Computed values

formula & symmetry & system & measured & method & remark & result \\
\hline
NiFeSb & R3m, no. 160 & - & - & vdW-DF & - & max. atomic spin moment m$_s$ 2.974 μ_B \\
Sn3GeO8 & Pmmm & neutral F interstitial, 24-atom cell, from the pure elements & - & r²SCAN+rVV10 & doubtful: it includes the strain energy of another functional's geometry & defect formation enthalpy ΔH$_f$ 0.8 eV \\
Cu$_6$In$_3$ScGa$_2$O$_{12}$ & P$\bar{3}$1m, no. 162 & - & - & rSCAN & doubtful: it includes the strain energy of another functional's geometry & formation energy -1.6 eV per atom \\
MoB & I4$_1$/amd, no. 141 & (110) facet, 4.4 Å thick layer & bulk MoB (α, I41/amd): band gap 0 eV (metallic, no gap) & r2SCAN & - & calculated E$_g$ 0.0 eV \\